Computed values

Experiment gives unstrained O2Si (phase not stated) a band gap of 9.0 eV (300 K). When β-quartz O₂Si (+1.5% shear strain between [1-100] and [11-20]) is calculated with HSE06@PBE, the computed band gap is 7.49 eV. When BaTi2V2O9 (Pmmn) is calculated with PBE+U, the lattice parameter a is 3.817 Å, the lattice constant b is 14.61 Å and the length of lattice vector c is 6.377 Å. We ran DFT (PBE) on CsRbSnBr6 (F-43m) and found that its CBM effective mass is 0.42 m₀. When cubic perovskite KZnF3 (Pm-3m) is calculated with AM05, the computed band gap is 3.63 eV.